Relaxed structures from a DFT study of Si on Zn's site in Zn4SeS3 (P-43m)

They can include metastable forms and reference structures, such as a clean host or a free molecule. Learned potentials proposed many of the starting structures, and made any amorphous part.

A periodic cell (S18Se6SiZn23, charge +2), relaxed in r2SCAN with forces of up to 0.17 eV/Å left:
48
Lattice="-5.4591 -5.4591 5.4591 -5.4591 5.4591 5.4591 -5.4591 0 -10.9182" pbc="T T T"
Zn -6.896 -1.423 -9.462
Zn -6.897 1.309 -6.826
Se -10.909 0.016 -5.454
S -8.172 2.727 -5.477
Se -10.846 -5.4 -5.388
Se -5.473 -0.014 -5.431
S -8.275 -2.844 -5.341
Si -9.522 -4.084 -4.068
Zn -9.511 1.402 -4.058
Zn -6.833 -1.377 -3.967
S -10.802 -2.847 -2.823
S -8.189 0.018 -2.725
S -2.717 0.01 -2.703
S -10.932 2.724 -2.718
Zn -6.816 -3.973 -1.372
Zn -14.925 -1.426 -1.439
Zn -9.436 -1.386 -1.378
Zn -4.058 -1.375 -1.381
Zn -12.291 1.312 -1.447
Zn -6.843 1.411 -1.383
Zn -9.584 4.026 -1.353
S -8.199 -2.744 0.018
Se -10.894 -0.011 -0.027
Se -5.463 0.006 0.011
S -8.176 2.762 -0.021
Zn -12.27 -1.422 1.334
Zn -9.529 -4.053 1.443
Zn -6.854 -1.391 1.401
Zn -9.475 1.401 1.379
Zn -4.092 1.41 1.414
Zn -6.859 4.092 1.399
S -13.74 0.104 2.635
S -10.941 -2.701 2.735
S -5.445 -2.749 2.719
S -8.17 0.009 2.725
S -2.754 -0.023 2.748
S -10.884 2.726 2.717
S -5.467 2.764 2.747
Zn -6.887 -4 4.033
Zn -9.509 -1.377 4.04
Zn -4.138 -1.39 4.046
Zn -6.863 1.414 4.054
Se -10.934 0.001 5.422
S -8.201 -2.738 5.464
S -8.166 2.756 5.459
Zn -6.875 -1.384 6.774
Zn -9.521 1.4 6.808
S -8.181 -0.022 8.156

A periodic cell (S18Se6SiZn23), relaxed in r2SCAN:
48
Lattice="-5.4591 -5.4591 5.4591 -5.4591 5.4591 5.4591 -5.4591 0 -10.9182" pbc="T T T"
Zn -6.805 -1.343 -9.515
Zn -6.923 1.363 -6.844
S -8.163 -2.633 -5.681
Se -5.445 -0.027 -5.487
S -8.225 2.695 -5.454
Se -10.754 -5.284 -5.296
Zn -6.883 -1.42 -4.113
Zn -9.535 1.353 -4.077
Si -9.253 -3.818 -3.801
S -10.908 2.699 -2.767
S -5.495 -2.746 -2.747
S -11.141 -2.647 -2.706
S -8.213 -0.047 -2.75
S -2.686 -0.026 -2.705
S -5.423 2.636 -2.745
Zn -12.313 1.377 -1.473
Zn -9.588 -1.425 -1.431
Zn -4.076 -1.41 -1.415
Zn -6.879 1.359 -1.419
Zn -14.968 -1.341 -1.342
Zn -9.524 3.925 -1.347
S -8.224 -2.766 -0.06
Se -10.953 -0.012 -0.004
Se -5.476 -0.016 -0.003
S -8.173 2.658 0.052
Zn -6.92 -1.417 1.347
Zn -9.471 -4.122 1.388
Zn -12.263 -1.528 1.375
Zn -9.547 1.365 1.42
Zn -4.096 1.439 1.383
Zn -6.838 4.045 1.397
S -5.514 -2.73 2.684
S -8.201 -0.02 2.726
S -2.752 0.032 2.668
S -13.557 -0.281 2.812
S -5.446 2.762 2.772
Zn -4.12 -1.354 3.934
Zn -9.547 -1.422 4.023
Zn -12.35 1.335 4.016
Zn -6.874 1.405 4.046
Zn -6.818 -4.06 4.099
S -8.222 -2.738 5.421
Se -10.911 -0.007 5.441
Se -5.493 -0.022 5.428
S -8.155 2.772 5.455
Zn -6.984 -1.351 6.809
Zn -9.538 1.451 6.82
S -8.256 0.041 8.164

A periodic cell (S18Se6SiZn23, charge -2), relaxed in r2SCAN:
48
Lattice="-5.4591 -5.4591 5.4591 -5.4591 5.4591 5.4591 -5.4591 0 -10.9182" pbc="T T T"
Zn -6.856 -1.363 -9.482
Zn -6.778 1.446 -7.092
S -8.227 2.595 -5.667
S -8.264 -2.328 -5.545
Se -5.411 0.146 -5.492
Se -10.898 -5.363 -5.36
Zn -9.586 -3.641 -4.065
Zn -12.363 -1.3 -4.004
Zn -6.921 -1.086 -3.996
Zn -9.511 1.484 -3.994
S -10.973 -2.47 -2.681
S -2.615 0.086 -2.672
S -5.267 2.608 -2.697
S -8.27 4.187 -2.732
S -5.375 -2.329 -2.648
S -8.281 0.145 -2.637
S -11.135 2.626 -2.646
Zn -6.936 1.498 -1.411
Zn -6.831 -3.672 -1.314
Zn -15.022 -1.321 -1.335
Zn -4.007 -1.135 -1.281
Zn -12.603 1.494 -1.287
Zn -9.796 3.801 -1.123
S -8.226 -2.49 0.057
Se -5.509 0.15 0.086
S -8.257 2.656 0.212
Se -11.525 0.34 0.609
Zn -12.123 -1.948 1.192
Zn -9.274 -4.013 1.343
Zn -6.92 -1.306 1.447
Zn -4.081 1.557 1.392
Zn -6.877 4.11 1.411
Zn -9.63 1.516 1.663
Si -13.247 0.748 2.337
S -2.76 0.098 2.617
S -5.483 -2.603 2.777
S -8.234 0.09 2.831
S -5.486 2.818 2.768
Zn -4.152 -1.128 3.998
Zn -6.806 -3.968 4.14
Zn -9.573 -1.318 4.086
Zn -6.917 1.526 4.096
S -8.201 -2.612 5.464
Se -10.984 0.093 5.46
Se -5.551 0.147 5.489
S -8.245 2.828 5.503
Zn -9.611 1.482 6.882
S -8.315 0.078 8.223

A periodic cell (S18Se6SiZn23, charge -4), relaxed in r2SCAN with forces of up to 0.15 eV/Å left:
48
Lattice="-5.4591 -5.4591 5.4591 -5.4591 5.4591 5.4591 -5.4591 0 -10.9182" pbc="T T T"
Zn -6.829 1.515 -7.021
Zn -9.575 -1.206 -6.76
S -8.079 2.842 -5.62
Se -5.455 0.159 -5.473
S -8.252 -2.522 -5.419
Se -10.918 0.228 -5.346
Zn -12.304 -1.251 -3.975
Zn -6.93 -1.137 -3.999
Zn -9.564 -3.955 -3.941
Zn -9.371 1.854 -3.876
S -10.953 -2.579 -2.758
S -5.506 -2.531 -2.693
S -8.186 0.237 -2.739
S -11.37 2.703 -2.717
S -2.736 0.13 -2.641
S -8.434 3.73 -2.497
Zn -7.05 1.861 -1.562
Zn -4.177 -1.215 -1.369
Zn -6.97 -3.951 -1.347
Zn -15.009 -1.326 -1.336
Zn -12.445 1.367 -1.15
Zn -9.98 3.676 -0.95
Se -10.534 0.147 -0.363
Se -5.567 0.234 -0.027
S -8.133 -2.567 0.052
S -8.212 2.708 0.435
Zn -11.962 -1.097 1.046
Zn -9.37 -3.929 1.354
Zn -1.545 -1.295 1.401
Zn -6.9 -1.249 1.402
Zn -4.135 1.524 1.394
Zn -9.73 1.365 1.541
Zn -6.885 4.177 1.527
Si -13.295 0.256 2.385
S -10.746 -2.607 2.639
S -2.833 0.119 2.709
S -5.486 -2.564 2.804
S -5.489 2.811 2.815
S -8.223 0.073 2.855
Zn -6.874 -3.927 4.126
Zn -9.562 -1.325 4.12
Zn -6.914 1.488 4.137
Se -5.538 -5.388 5.487
S -8.203 -2.598 5.524
S -8.328 2.838 5.452
Se -10.941 0.082 5.556
Zn -9.579 1.508 6.944
S -8.294 0.089 8.255

A periodic cell (S18Se6SiZn23, charge -3, atomic moments summing to 0.5 μB), relaxed in r2SCAN:
48
Lattice="-5.4591 -5.4591 5.4591 -5.4591 5.4591 5.4591 -5.4591 0 -10.9182" pbc="T T T"
Zn -6.812 1.503 -7.044
S -8.151 2.761 -5.636
S -8.243 -2.464 -5.456
Se -5.463 0.158 -5.462
Se -10.945 0.211 -5.381
Zn -9.605 -3.843 -4.043
Zn -12.313 -1.255 -3.981
Zn -6.953 -1.114 -3.969
Zn -9.447 1.702 -3.937
S -10.952 -2.543 -2.737
S -5.461 -2.47 -2.685
S -2.703 0.114 -2.664
S -8.251 0.222 -2.671
S -11.255 2.689 -2.663
S -8.325 3.881 -2.616
Zn -6.988 1.71 -1.486
Zn -6.86 -3.852 -1.297
Zn -4.112 -1.196 -1.344
Zn -12.485 1.391 -1.17
Zn -9.911 3.751 -1.02
Se -10.76 0.074 -0.151
Se -5.544 0.2 0.006
S -8.158 -2.543 0.053
S -8.259 2.698 0.318
Zn -12.07 -1.389 1.149
Zn -9.352 -3.95 1.347
Zn -6.912 -1.262 1.421
Zn -1.474 -1.317 1.429
Zn -4.115 1.534 1.389
Zn -6.901 4.147 1.467
Zn -9.727 1.393 1.56
Si -13.378 0.472 2.472
S -10.746 -2.683 2.696
S -2.803 0.114 2.68
S -5.485 -2.563 2.801
S -8.232 0.091 2.841
S -5.502 2.815 2.782
Zn -6.861 -3.933 4.117
Zn -9.549 -1.317 4.111
Zn -4.113 -1.18 4.111
Zn -6.922 1.508 4.119
Se -5.513 -5.386 5.487
S -8.194 -2.597 5.51
Se -10.933 0.081 5.543
S -8.287 2.843 5.485
Zn -9.583 1.516 6.94
S -8.291 0.098 8.243
Zn -9.556 -1.322 9.552

A periodic cell (S18Se6SiZn23, charge +1, atomic moments summing to 0.6 μB), relaxed in r2SCAN:
48
Lattice="-5.4591 -5.4591 5.4591 -5.4591 5.4591 5.4591 -5.4591 0 -10.9182" pbc="T T T"
Zn -6.851 -1.38 -9.484
Zn -6.906 1.359 -6.822
S -8.202 -2.728 -5.531
Se -10.917 0.002 -5.458
Se -5.462 -0.018 -5.462
S -8.197 2.728 -5.457
Se -10.788 -5.331 -5.332
Zn -9.51 1.386 -4.059
Si -9.409 -3.954 -3.954
Zn -6.852 -1.405 -4.049
S -10.992 -2.736 -2.745
S -8.195 -0.02 -2.739
S -2.699 -0.002 -2.7
S -10.913 2.724 -2.742
S -5.442 2.701 -2.73
Zn -6.856 -4.062 -1.406
Zn -14.94 -1.381 -1.394
Zn -9.509 -1.411 -1.405
Zn -4.07 -1.391 -1.395
Zn -12.289 1.359 -1.447
Zn -6.864 1.392 -1.404
Zn -9.543 3.993 -1.356
S -8.199 -2.75 -0.017
Se -10.918 -0.015 -0.014
Se -5.469 0.003 0.005
S -8.174 2.717 0.015
Zn -9.5 -4.086 1.406
Zn -12.265 -1.465 1.369
Zn -6.881 -1.395 1.385
Zn -9.512 1.389 1.399
Zn -4.088 1.413 1.406
Zn -6.846 4.07 1.399
S -5.475 -2.735 2.707
S -13.648 -0.094 2.721
S -8.185 0.005 2.732
S -2.741 0.007 2.724
S -10.922 2.717 2.722
S -5.45 2.764 2.76
Zn -9.521 -1.395 4.044
Zn -4.117 -1.371 4.002
Zn -6.858 -4.02 4.07
Zn -6.857 1.409 4.059
Se -10.917 0.003 5.442
S -8.211 -2.734 5.456
S -8.158 2.768 5.459
Zn -6.914 -1.369 6.81
Zn -9.522 1.427 6.822
S -8.205 0.015 8.169

A periodic cell (S18Se6SiZn23), relaxed in r2SCAN with forces of up to 0.11 eV/Å left:
48
Lattice="-5.4591 -5.4591 5.4591 -5.4591 5.4591 5.4591 -5.4591 0 -10.9182" pbc="T T T"
Zn -6.909 1.333 -6.855
S -8.229 -2.783 -5.495
Se -5.463 -0.009 -5.459
S -8.202 2.72 -5.501
Se -10.821 -5.374 -5.351
Zn -9.535 1.43 -4.064
Zn -6.862 -1.396 -4.023
Si -8.811 -3.352 -3.358
S -10.952 -2.779 -2.772
S -2.713 0.006 -2.729
S -8.191 0.066 -2.735
S -10.969 2.717 -2.736
Zn -6.858 -4.008 -1.415
Zn -9.475 -1.4 -1.406
Zn -4.026 -1.38 -1.392
Zn -12.325 1.321 -1.447
Zn -6.845 1.423 -1.399
Zn -9.578 4.008 -1.397
S -8.192 -2.728 0.048
Se -10.909 -0.008 -0.01
Se -5.466 -0.001 -0.002
S -8.181 2.747 -0.009
Zn -12.308 -1.449 1.337
Zn -9.51 -4.076 1.409
Zn -6.857 -1.399 1.421
Zn -9.492 1.399 1.39
Zn -4.063 1.4 1.405
Zn -6.847 4.075 1.392
S -5.482 -2.755 2.728
S -10.915 -2.72 2.717
S -13.697 -0.043 2.68
S -8.187 0.002 2.735
S -2.755 -0.04 2.725
S -10.852 2.744 2.724
S -5.468 2.731 2.722
Zn -4.128 -1.406 4.032
Zn -6.795 -4.143 4.121
Zn -9.525 -1.401 4.068
Zn -6.868 1.418 4.055
Zn -4.15 4.104 4.112
S -8.202 -2.76 5.431
Se -10.93 0.017 5.436
Se -5.47 0.002 5.463
S -8.192 2.729 5.469
Zn -6.912 -1.406 6.801
Zn -6.82 4.109 6.786
Zn -9.526 1.399 6.861
S -8.213 -0.044 8.173

A periodic cell (S18Se6SiZn23), relaxed in r2SCAN:
48
Lattice="-5.4591 -5.4591 5.4591 -5.4591 5.4591 5.4591 -5.4591 0 -10.9182" pbc="T T T"
Zn -6.898 -1.392 -9.459
S -8.221 0.003 -8.154
Zn -6.828 1.46 -6.907
S -8.196 -2.7 -5.455
Se -5.487 0.014 -5.451
S -8.193 2.704 -5.45
Zn -9.505 1.378 -4.066
Zn -12.293 -1.437 -3.986
Zn -6.862 -1.365 -4.017
S -10.904 -2.784 -2.785
S -5.457 -2.713 -2.726
S -8.205 -0.001 -2.703
S -2.73 0.01 -2.701
S -10.901 2.742 -2.743
S -5.443 2.711 -2.717
Zn -9.587 -1.472 -1.466
Zn -6.862 -3.997 -1.38
Zn -4.073 -1.379 -1.377
Zn -12.271 1.389 -1.441
Zn -6.873 1.4 -1.394
Zn -9.564 4.072 -1.371
S -8.209 -2.712 0.007
Se -10.854 0.004 0.001
Se -5.478 0.008 0.016
Se -0.053 0.045 0.048
S -8.19 2.757 -0.002
Si -14.119 0.56 0.561
Zn -9.508 -4.072 1.397
Zn -12.263 -1.437 1.391
Zn -6.889 -1.388 1.407
Zn -9.5 1.417 1.408
Zn -4.062 1.404 1.405
Zn -6.868 4.078 1.416
S -5.479 -2.727 2.726
S -5.468 2.737 2.729
S -13.654 0.014 2.754
S -8.2 0.011 2.751
Zn -6.896 -3.998 4.071
Zn -9.539 -1.385 4.078
Zn -4.134 -1.37 4.065
Zn -6.859 1.41 4.069
Zn -4.079 4.063 4.068
S -8.212 -2.701 5.479
Se -10.945 0.02 5.46
Se -5.497 0.008 5.486
S -8.185 2.753 5.466
Zn -9.527 1.414 6.847
S -8.21 0.018 8.163

A periodic cell (S18Se6SiZn23, charge -1, atomic moments summing to 0.5 μB), relaxed in r2SCAN:
48
Lattice="-5.4591 -5.4591 5.4591 -5.4591 5.4591 5.4591 -5.4591 0 -10.9182" pbc="T T T"
Zn -6.913 1.389 -6.856
S -8.14 -2.593 -5.589
Se -5.461 0.034 -5.452
S -8.242 2.716 -5.478
Se -10.843 -5.334 -5.337
Zn -6.882 -1.371 -4.031
Zn -9.551 1.423 -4.047
Si -8.981 -3.61 -3.492
S -5.419 -2.665 -2.725
S -11.067 -2.612 -2.656
S -8.22 0.046 -2.709
S -2.715 0.02 -2.698
S -10.973 2.714 -2.73
S -5.451 2.699 -2.702
Zn -7.073 -3.89 -1.577
Zn -9.545 -1.376 -1.376
Zn -4.05 -1.357 -1.372
Zn -12.376 1.384 -1.429
Zn -6.895 1.431 -1.372
Zn -9.598 3.954 -1.322
Se -10.981 0.028 0.036
Se -5.493 0.018 0.023
S -8.238 -2.677 0.075
S -8.21 2.703 0.077
Zn -9.508 -4.065 1.436
Zn -12.313 -1.502 1.378
Zn -6.893 -1.374 1.443
Zn -1.363 -1.32 1.358
Zn -9.548 1.386 1.45
Zn -4.103 1.457 1.402
Zn -6.857 4.114 1.386
S -5.503 -2.712 2.745
S -2.767 0.041 2.691
S -5.492 2.774 2.745
S -13.597 -0.305 2.848
S -8.215 0.015 2.78
Zn -4.106 -1.343 4.007
Zn -6.828 -4.089 4.146
Zn -9.602 -1.348 4.099
Zn -6.89 1.45 4.076
Zn -4.161 4.136 4.134
S -8.245 -2.697 5.446
Se -11.017 0.111 5.41
Se -5.498 0.019 5.461
S -8.2 2.771 5.485
Zn -6.956 -1.352 6.845
Zn -9.581 1.431 6.839
S -8.281 0.022 8.18

A periodic cell (S18Se6SiZn23, charge -2), relaxed in r2SCAN with forces of up to 0.13 eV/Å left:
48
Lattice="-5.4591 -5.4591 5.4591 -5.4591 5.4591 5.4591 -5.4591 0 -10.9182" pbc="T T T"
Zn -6.945 1.38 -6.768
S -8.241 -2.672 -5.525
Se -10.822 -5.293 -5.389
Se -5.487 -0.009 -5.427
S -8.241 2.736 -5.407
Zn -6.911 -1.429 -4.104
Zn -9.541 1.388 -4.009
Si -9.665 -4.22 -3.21
S -10.996 2.72 -2.79
S -5.514 -2.747 -2.748
S -2.655 -0.078 -2.706
S -13.634 0.036 -2.681
S -8.191 0.006 -2.702
S -5.307 2.559 -2.734
S -11.129 -2.587 -2.622
Zn -7.472 -3.885 -2.122
Zn -9.919 4.631 -2.052
Zn -4.1 -1.426 -1.425
Zn -14.981 -1.329 -1.339
Zn -9.547 -1.337 -1.341
Zn -12.341 1.48 -1.335
Zn -6.889 1.47 -1.331
S -8.2 -2.752 -0.056
Se -5.455 -0.019 0.009
Se -10.964 0.018 0.06
S -8.188 2.623 0.162
Zn -6.782 4.013 1.326
Zn -9.398 -4.162 1.37
Zn -12.221 -1.537 1.428
Zn -6.888 -1.433 1.362
Zn -4.074 1.407 1.414
Zn -9.491 1.35 1.485
S -5.46 -2.718 2.701
S -2.711 0.015 2.686
S -8.18 -0.085 2.789
S -5.415 2.741 2.793
S -13.101 -0.731 3.319
Zn -6.826 -4.061 4.042
Zn -4.035 -1.393 4.004
Zn -9.598 -1.417 4.126
Zn -6.864 1.389 4.051
Se -5.454 -0.009 5.448
S -8.196 2.73 5.435
S -8.192 -2.759 5.461
Se -10.896 0.06 5.476
Zn -6.834 4.104 6.747
Zn -6.957 -1.326 6.8
Zn -9.517 1.354 6.861

A periodic cell (S18Se6SiZn23, charge -2), relaxed in r2SCAN with forces of up to 0.10 eV/Å left:
48
Lattice="-5.4591 -5.4591 5.4591 -5.4591 5.4591 5.4591 -5.4591 0 -10.9182" pbc="T T T"
Zn -6.821 1.351 -6.834
S -8.078 -2.534 -5.725
Se -10.902 -0.007 -5.455
S -8.186 2.702 -5.485
Se -5.498 -0.056 -5.381
Zn -4.043 1.339 -4.069
Zn -9.5 1.427 -4.056
Zn -12.274 4.073 -4.098
Zn -6.997 -1.572 -3.894
Si -9.032 -3.814 -3.733
S -2.672 0.003 -2.74
S -8.212 0.061 -2.68
S -10.92 2.703 -2.742
S -5.391 2.67 -2.713
S -10.99 -2.633 -2.628
Zn -7.384 -3.482 -1.977
Zn -3.94 -1.366 -1.358
Zn -12.326 1.382 -1.441
Zn -6.843 1.429 -1.383
Zn -9.564 -1.333 -1.33
Zn -9.572 3.948 -1.284
Se -5.434 -0.007 0.002
S -8.239 -2.672 0.074
Se -10.989 0.045 0.093
S -8.163 2.651 0.09
Zn -6.786 4.098 1.349
Zn -12.322 -1.504 1.441
Zn -6.844 -1.405 1.408
Zn -4.04 1.44 1.359
Zn -9.481 1.355 1.477
S -5.448 -2.73 2.707
S -2.705 0.055 2.659
S -5.447 2.715 2.714
S -8.147 -0.037 2.779
S -10.725 2.782 2.775
S -13.465 -0.361 3.024
Zn -4.077 -1.321 3.94
Zn -6.81 -4.088 4.068
Zn -9.58 -1.35 4.119
Zn -6.842 1.409 4.07
Zn -4.103 4.067 4.079
S -8.173 -2.711 5.425
Se -10.984 0.093 5.396
Se -5.465 5.448 5.444
S -8.161 2.699 5.497
Zn -9.556 1.333 6.824
Zn -6.877 -1.407 6.862
S -8.208 -0.017 8.181

A periodic cell (S18Se6SiZn23, charge -2), relaxed in r2SCAN with forces of up to 0.11 eV/Å left:
48
Lattice="-5.4591 -5.4591 5.4591 -5.4591 5.4591 5.4591 -5.4591 0 -10.9182" pbc="T T T"
Zn -6.851 1.348 -6.867
S -8.097 -2.561 -5.714
S -8.208 2.691 -5.504
Se -5.503 -0.059 -5.427
Zn -4.053 1.323 -4.091
Zn -9.516 1.409 -4.07
Zn -6.977 -1.543 -3.939
Si -9.053 -3.848 -3.728
S -2.695 -0.022 -2.764
S -10.943 2.682 -2.756
S -11.016 -2.64 -2.655
S -8.223 0.041 -2.7
S -5.396 2.652 -2.731
Zn -7.402 -3.494 -1.993
Zn -12.348 1.359 -1.453
Zn -9.56 -1.373 -1.357
Zn -3.968 -1.386 -1.382
Zn -6.859 1.419 -1.406
Zn -9.579 3.926 -1.315
Se -5.461 -0.026 -0.024
S -8.238 -2.692 0.068
Se -10.994 0.014 0.058
S -8.182 2.63 0.076
Zn -4.066 1.407 1.341
Zn -6.801 4.073 1.335
Zn -12.329 -1.521 1.419
Zn -6.859 -1.416 1.403
Zn -9.505 1.331 1.457
S -2.726 0.028 2.647
S -5.468 -2.75 2.697
S -5.462 2.69 2.696
S -10.753 2.768 2.744
S -8.165 -0.047 2.768
S -13.455 -0.392 3.016
Zn -4.091 -1.35 3.935
Zn -6.836 -4.116 4.045
Zn -9.588 -1.369 4.108
Zn -6.861 1.398 4.058
Zn -4.128 4.055 4.056
S -8.193 -2.74 5.411
Se -5.454 -0.018 5.443
Se -10.998 0.073 5.383
Se -5.484 5.433 5.426
S -8.185 2.686 5.48
Zn -6.896 -1.415 6.829
Zn -9.58 1.317 6.809
Zn -6.831 4.057 6.802
S -8.227 -0.035 8.159

A periodic cell (S18Se6SiZn23, charge -2), relaxed in r2SCAN:
48
Lattice="-5.4591 -5.4591 5.4591 -5.4591 5.4591 5.4591 -5.4591 0 -10.9182" pbc="T T T"
Zn -6.824 1.334 -6.848
S -8.098 -2.545 -5.765
S -8.197 2.695 -5.505
Se -5.54 -0.092 -5.382
Zn -4.069 1.32 -4.114
Zn -9.511 1.411 -4.08
Zn -7.081 -1.656 -3.851
Si -9.022 -3.833 -3.777
S -2.696 -0.007 -2.772
S -10.933 2.682 -2.76
S -10.977 -2.663 -2.657
S -8.24 0.049 -2.686
S -5.4 2.659 -2.735
Zn -7.367 -3.542 -1.973
Zn -12.355 1.361 -1.476
Zn -3.952 -1.376 -1.38
Zn -6.858 1.42 -1.408
Zn -9.59 -1.339 -1.335
Zn -9.604 3.932 -1.287
S -8.253 -2.689 0.042
Se -5.454 -0.023 -0.025
Se -11.016 0.039 0.075
S -8.178 2.633 0.074
Zn -4.065 1.421 1.34
Zn -6.805 4.078 1.336
Zn -12.339 -1.511 1.432
Zn -6.858 -1.426 1.383
Zn -9.491 1.335 1.464
S -2.718 0.048 2.638
S -5.462 -2.744 2.683
S -5.464 2.699 2.699
S -8.154 -0.057 2.76
S -10.725 2.757 2.765
S -13.487 -0.378 3.024
Zn -4.095 -1.327 3.914
Zn -6.832 -4.106 4.035
Zn -9.583 -1.37 4.102
Zn -6.864 1.4 4.057
Zn -4.123 4.057 4.06
S -8.185 -2.735 5.408
Se -5.456 -0.017 5.439
Se -10.995 0.07 5.379
Se -5.485 5.441 5.424
S -8.175 2.693 5.484
Zn -6.875 -1.434 6.835
Zn -9.569 1.319 6.802
Zn -6.824 4.061 6.809
S -8.221 -0.048 8.147

A periodic cell (S36Se12SiZn47, charge +2), relaxed in r2SCAN:
96
Lattice="5.4591 10.9182 5.4591 5.4591 5.4591 -10.9182 -5.4591 10.9182 -5.4591" pbc="T T T"
Zn 1.312 14.929 -12.281
S 2.718 13.653 -10.938
Se 0.008 16.373 -10.884
S 2.739 19.097 -10.889
Zn 4.026 9.545 -9.599
Zn 1.397 12.297 -9.522
Zn -1.422 14.95 -9.518
Zn 4.041 14.975 -9.521
Zn 1.408 17.775 -9.479
Zn 4.078 20.438 -9.486
S 5.583 8.089 -8.278
S 2.75 10.89 -8.198
S -0.02 13.63 -8.176
S 5.456 13.653 -8.199
S 2.716 16.355 -8.179
S 5.459 19.083 -8.183
S 2.722 21.826 -8.191
S 5.453 24.542 -8.201
Zn 1.404 9.491 -6.883
Zn -1.353 12.222 -6.899
Zn 4.073 12.313 -6.878
Zn 6.842 14.978 -6.862
Zn 4.038 17.767 -6.859
Zn 1.387 20.422 -6.868
Zn 6.843 20.428 -6.872
Zn 4.045 23.205 -6.853
Zn 4.022 6.763 -6.814
Zn 6.955 9.551 -6.812
Zn 1.392 14.956 -6.849
S 2.745 8.171 -5.48
Se 0.038 10.915 -5.454
Se 5.463 10.892 -5.488
S 2.737 13.629 -5.475
S 8.202 13.666 -5.464
Se -0.025 16.352 -5.456
Se 5.442 16.368 -5.468
S 2.708 19.092 -5.462
S 8.174 19.091 -5.457
Se 5.458 21.823 -5.459
Se -5.395 10.981 -5.397
S -2.818 13.547 -5.338
Zn -1.359 9.471 -4.151
Zn 1.399 6.838 -4.064
Zn 4.072 9.497 -4.069
Si -4.062 12.303 -4.064
Zn 1.443 12.316 -4.053
Zn 6.866 12.304 -4.071
Zn 4.053 14.963 -4.074
Zn 1.393 17.764 -4.052
Zn 6.816 17.764 -4.068
Zn 4.052 20.412 -4.083
Zn 9.475 14.94 -4.004
Zn -1.351 15.012 -3.965
S -2.818 11.025 -2.821
S 5.459 13.632 -2.753
S 2.722 21.836 -2.751
S 2.723 5.431 -2.711
S -0.018 8.194 -2.744
S 5.445 8.169 -2.725
S 2.742 10.896 -2.744
S 0.032 13.639 -2.723
S 2.73 16.367 -2.738
S 8.17 16.377 -2.74
S -0.002 19.125 -2.717
S 5.447 19.102 -2.734
Zn 1.322 4.086 -1.436
Zn -1.417 6.855 -1.419
Zn 4.043 6.854 -1.387
Zn 1.399 9.516 -1.42
Zn 4.063 12.307 -1.422
Zn 1.436 14.978 -1.383
Zn 6.838 14.953 -1.41
Zn 4.068 17.747 -1.417
Zn -1.374 17.788 -1.375
Zn 1.457 20.4 -1.445
Zn -1.344 12.39 -1.347
Se 0.008 5.482 0.006
S 2.721 8.194 -0.005
Se -0.011 10.901 -0.012
Se 5.453 10.908 -0.018
S 2.738 13.624 -0.001
S 8.187 13.642 -0.015
Se 0.002 16.357 -0.001
Se 5.461 16.364 -0.003
S 2.72 19.084 -0.008
Zn 1.41 6.885 1.408
Zn 4.058 9.519 1.381
Zn 1.405 12.308 1.403
Zn 6.853 12.305 1.354
Zn 4.049 14.969 1.382
Zn 1.398 17.739 1.396
S 2.74 5.484 2.739
S 2.745 10.907 2.743
S 5.464 13.632 2.712
S 2.731 16.361 2.729
Zn 4.016 12.374 4.013

A periodic cell (S36Se12SiZn47), relaxed in r2SCAN:
96
Lattice="5.4591 10.9182 5.4591 5.4591 5.4591 -10.9182 -5.4591 10.9182 -5.4591" pbc="T T T"
Zn 1.391 14.879 -12.263
S 2.711 19.086 -10.956
Se -0.005 10.926 -10.922
S 2.757 13.615 -10.874
Se -0.002 16.374 -10.948
Zn 3.963 9.59 -9.535
Zn 1.392 12.325 -9.507
Zn -1.4 14.985 -9.54
Zn 4.079 14.984 -9.505
Zn 1.391 17.768 -9.542
Zn 4.038 20.42 -9.546
S 2.695 10.964 -8.155
S 0.027 13.688 -8.213
S 5.484 13.662 -8.173
S 2.727 16.388 -8.203
S 5.447 19.111 -8.203
S 2.721 21.833 -8.211
S 5.461 24.538 -8.192
S 5.244 8.276 -8.125
Zn 1.381 9.524 -6.861
Zn 6.818 9.513 -6.872
Zn -1.357 12.312 -6.949
Zn 1.405 15.011 -6.851
Zn 6.879 15.005 -6.851
Zn 4.044 17.786 -6.87
Zn 1.393 20.438 -6.875
Zn 6.84 20.436 -6.874
Zn 4.037 23.224 -6.875
Zn 3.975 6.851 -6.817
Zn 4.064 12.349 -6.848
S -2.668 13.736 -5.68
Se -0.031 10.915 -5.468
Se 5.473 10.955 -5.452
S 2.71 13.657 -5.456
Se 5.445 16.387 -5.466
S 2.715 19.108 -5.467
S 8.168 19.119 -5.463
S 2.708 8.226 -5.436
S 8.253 13.719 -5.445
Se 0.008 16.415 -5.447
Se -5.259 11.13 -5.264
Zn 1.41 6.862 -4.075
Zn -1.348 9.421 -4.072
Zn 4.068 9.55 -4.057
Zn 1.376 12.309 -4.072
Zn 6.893 12.361 -4.079
Zn -1.411 14.972 -4.105
Zn 4.044 14.982 -4.069
Zn 6.842 17.789 -4.063
Zn 4.041 20.438 -4.081
Zn 9.607 15.055 -4.031
Zn 1.383 17.82 -4.026
Si -3.773 12.612 -3.777
S 2.764 5.506 -2.767
S 2.717 21.844 -2.75
S 0.042 8.153 -2.708
S 5.463 8.198 -2.75
S 2.716 10.928 -2.734
S -0.033 13.632 -2.747
S 5.449 13.648 -2.747
S -2.729 16.362 -2.734
S 2.709 16.375 -2.739
S 8.172 16.384 -2.742
S 5.442 19.117 -2.741
S 0.016 19.176 -2.667
S -2.645 10.683 -2.645
Zn 1.383 4.132 -1.501
Zn -1.395 6.851 -1.395
Zn 4.07 6.891 -1.397
Zn 1.411 9.519 -1.386
Zn -1.409 12.263 -1.412
Zn 4.047 12.323 -1.415
Zn 1.374 14.962 -1.418
Zn 6.838 14.976 -1.422
Zn -1.406 17.794 -1.407
Zn 4.045 17.767 -1.423
Zn 1.431 20.514 -1.316
Se 0.008 5.459 0.006
S 2.749 8.206 0.025
Se 0.026 10.924 0.021
Se 5.454 10.925 -0.016
S 2.718 13.651 -0.012
S 8.181 13.659 -0.02
Se -0.019 16.367 -0.019
Se 5.455 16.383 -0.012
S 2.725 19.078 -0.002
Zn 1.413 6.861 1.41
Zn 4.071 9.548 1.422
Zn 1.423 12.32 1.42
Zn 6.856 12.329 1.379
Zn 4.046 14.982 1.377
Zn 1.392 17.745 1.39
S 5.454 13.66 2.703
S 2.729 16.374 2.729
S 2.784 10.961 2.785
Zn 4.131 12.361 4.127
